Calculated properties

formula & space group & case & theory & defect formation energy [eV] \\
\hline
ZrN & No. 139 & v_Zr (q = 0) center, Zr-rich chemical potentials, 32 atoms per supercell, biaxial ε∥ = +1.6% in (001) & DFT-PBEsol & 3.78 \\
SrRuZnP & P4/nmm & neutral Sr vacancy, 32-atom cell, from the pure elements & r²SCAN+rVV10 & 2.88 \\